Simulation summary

TiZrO4 [I-4m2] by PBE -> total magnetic moment per atom 0.0 Bohr magnetons per atom